{"formula": "Bi5 Ge1 Pt3", "case": "(10-10)-oriented slab, ~11 Å thick, indexed on the ordered crystal's axes, outermost Bi replaced by As", "xc": "HSE", "calculated VBM–CBM gap [eV]": 0.0}